Al5Mo (No. 167), random distribution of molybdenum vacancies, Mo-site fraction 38%, overall site fraction 6.2/100; PBEsol; minimum Mo–Mo nearest-neighbor distance 4.83 Å; minimum Mo–Al nearest-neighbor distance 2.68 Å; minimum Al–Al nearest-neighbor distance 2.66 Å
amorphous MoSi2, melt-quenched; PBEsol (remark: a learned potential made the glass); d_min(Mo–Mo) 2.72 Å; shortest Mo–Si nearest-neighbor distance 2.34 Å; d_min(Si–Si) 2.25 Å